{"formula": "chalcopyrite zinc germanium arsenide", "xc": "DFT (r2SCAN)", "net moment [μB/atom]": 0.00}
{"formula": "PdSe", "sg": "P42/mbc", "xc": "hybrid DFT (HSE06)", "calculated least direct gap [eV]": 1.03, "calculated band gap with spin-orbit coupling [eV]": 0.94, "density [g/cm³]": 7.73, "observed": "PdSe (B34, P42/m): band gap 0.2 eV (polycrystal, thermal gap, n-type); PdSe (P42/m): density 7.8 g/cm³"}
{"formula": "BaBeHF3", "sg": "Pnma", "case": "(001) surface", "xc": "DFT (r2SCAN)", "ionization energy [eV]": 6.35}
{"formula": "rhombohedral Ho3Pt2 (10-11) surface", "sg": "R-3", "xc": "DFT (r2SCAN)", "work function [eV]": 3.18}
{"formula": "beta-germanium(IV) sulfide", "xc": "hybrid DFT (HSE06)", "calculated least direct gap [eV]": 3.47}
{"formula": "orthorhombic ordered In0.5Al0.5Sb", "sg": "Pmc2_1", "xc": "r2SCAN+rVV10", "shear modulus [GPa]": 26, "Young's modulus [GPa]": 68}
{"formula": "monoclinic Cu2Si2O5", "sg": "C2", "xc": "DFT (r2SCAN)", "density [g/cm³]": 3.05, "cohesive energy [eV/atom]": 5.56}
{"formula": "hexagonal Li2Zr3Sn3N (10-10) surface", "sg": "P6_3/mcm", "case": "slab: large", "xc": "BEEF-vdW, on RPBE's structures", "adsorption energy of H by BEEF-vdW [eV]": -0.13}
{"formula": "tetragonal Mg2BiI", "sg": "I-42d", "xc": "r2SCAN+rVV10", "volume [Å³/atom]": 36.8}
{"formula": "orthorhombic FeTeSe", "sg": "P2_12_12_1", "xc": "DFT (r2SCAN)", "shear modulus [GPa]": 35, "Young's modulus [GPa]": 86}
{"formula": "NaPd3O4", "sg": "Pmmm", "xc": "DFT (r2SCAN)", "energy of formation [eV/atom]": -0.88}
{"formula": "cubic ordered Sn0.125Ge0.875 (100) surface", "sg": "P-43m", "xc": "r2SCAN+rVV10", "surface energy [J/m2]": 1.13}